Simulation summary

NaInO2 [R-3m]; r2SCAN+rVV10; crystal cohesive energy 4.30 eV/atom
Cs2Hg6S7 [P42nm]; PBE0; E_form -0.53 eV/atom
Ca2CuO3 [Immm]; AM05; total magnetic moment per atom 0.00 Bohr magnetons per atom
Ta2AlC MAX phase [P6_3/mmc]; vdW-DF2; C33 296 GPa; C44 135 GPa; C66 94.8 GPa